Calculated properties

## monoclinic HfO2 [P21/c, #14], Hf-site Pb, charge +1, spin 1/2, about C1 symmetry, nucleus: O with 3 Hf at 2.04 to 2.16 Å, 2.72 Å from the atom with the most spin
r2SCAN on HSE06 geometries results
CQ(¹⁷O): -1.67 MHz
Voronoi atomic spin population ρ: 0.097 electrons

## HfZrO4 [Pc], F on O's site next to Y on Zr's site, polar orthorhombic phase, Hf and Zr in alternate (001) planes, charge +1, spin 1/2, on the O site with 1 Hf and 2 Zr at a mean 2.11 Å, about C1 symmetry, nucleus: O with 2 Hf at 2.12 to 2.17 Å, 1 Y at 2.37 Å and 1 O at 2.39 Å, with the most spin
r2SCAN on HSE06 geometries results
remark: a lower, rearranged state exists
CQ(¹⁷O): -9.47 MHz
Voronoi atomic spin population ρ: 0.581 electrons